{"formula": "CaLaPdCu", "sg": "Amm2, No. 38", "case": "lanthanum-site barium, 1 in every 6 substituted", "xc": "r²SCAN+SOC", "DOS within ~0.4 eV of EF [states/eV per atom]": 0.633}